DFT results

## TiCrGe(20-21) slab [P-62m, #189]
r²SCAN results
E_vac − EF: 4.15 eV

## AsTeO4Br [I4/mmm, #139]
r²SCAN+rVV10 results
computed band gap: 2.37 eV

## Ac3MgAgAs4 [R3m, #160]
HSE06 results
computed smallest valence-to-conduction band separation at the same k-point: 1.07 eV

## AlSi [P21/m], no spin
r²SCAN results
mass density: 2.48 g/cm^3
energy of cohesion: 4.09 eV atom⁻¹
DOS at EF: 0.216 per eV per atom